First-principles data

Task: estimate the ωB97M-V//ωB97X-D3(BJ) result for the gas-phase dissociation tBu-amd⁺ (rearranged) → (CH3)2CNC(CH3)NC(CH3)3 + CH3⁺ (parent molecule: the neutral radical of the N,N'-di-tert-butylacetamidinato ligand) (remark: not checked against measurements).
Answer: dissociation energy at 0 K 5.30 eV

Task: estimate the BEEF-vdW + harmonic transition-state theory on rescaled rev-vdW-DF2 geometries and vibrations result for near-surface H out-diffusion in Cu(111) (the most weakly bound atom of an adsorbed layer of 15.8 H atoms/nm² (8 per cell), with the others left on the surface, from its most stable site up to 2.15 Å deep to that on the surface, no tunneling) (remark: not checked against measurements; metastable, as a structure with another adatom moved lies lower).
Answer: log10 of the rate constant in s⁻¹ (200 °C) 11.4, log10 of the rate constant in s⁻¹ (300 °C) 11.7 and log10 of the rate constant in s⁻¹ (400 °C) 11.9